CrNi₈ in I4/mmm was studied in PET-OMat-S (machine-learned potential), where its ΔH_f equals 0.0 eV per atom. Be₃HgS₃Te in P3m1 was studied in DFT (r2SCAN), where its ΔH_f equals -0.6 eV per atom. Within DFT-PBEsol, Al₂Co₃Ti₂ in R3m is found to have a ΔH_f of -0.1 eV per atom. Within hybrid DFT (HSE06), Au₃Ca₂P in R3̄m (remark: doubtful: it includes the strain energy of another functional's geometry) is found to have a ΔH_f of -0.5 eV per atom. Within SevenNet-l3i5 (machine-learned potential), AgPt₅ in P6̄2m is found to have a ΔH_f of 0.0 eV per atom. AlFe₄ in I4/m was studied in PET-OMat-S (machine-learned potential), where its ΔH_f equals -0.1 eV per atom. Within hybrid DFT (HSE06), TiNbC in P-3m1 (P-3m1 order with 12% unlike pairs) (remark: doubtful: it includes the strain energy of another functional's geometry) is found to have a ΔH_f of -0.7 eV per atom. Co2Ga3 in P-3m1 was studied in RPA@r2SCAN, where its ΔH_f equals -0.2 eV per atom. Te₂V in P6̄m2 (ferromagnetic order) was studied in hybrid DFT (HSE06) (remark: doubtful: it includes the strain energy of another functional's geometry), where its ΔH_f equals -0.5 eV per atom. Au₂BiLaS₄ in P2/m was studied in MACE-MPA-0 (machine-learned potential) (remark: doubtful: it relaxed to a cell whose proportions differ from the given one's by over 8%), where its ΔH_f equals -0.6 eV per atom. CuMgSb₄Sn₂ in I4̄ was studied in AM05 (remark: doubtful: it includes the strain energy of another functional's geometry), where its ΔH_f equals 0.0 eV per atom. Within TM, Br₆CsRuTl in F4̄3m (remark: doubtful: it includes the strain energy of another functional's geometry) is found to have a ΔH_f of -1.0 eV per atom. Within DFT-PBEsol, GaGeV₂ in P6₃/mmc is found to have a ΔH_f of 0.1 eV per atom. Within MS-PBEl, Te₃V in P2₁/m (remark: doubtful: it includes the strain energy of another functional's geometry) is found to have a ΔH_f of -0.2 eV per atom. Within DFT (LDA), Sn3Bi6SbAs2 in C2/m (remark: doubtful: it includes the strain energy of another functional's geometry) is found to have a ΔH_f of 0.1 eV per atom. Within rMS-RPBEl, AuMg₄Pd₃ in R3̄m (remark: doubtful: it includes the strain energy of another functional's geometry) is found to have a ΔH_f of -0.7 eV per atom.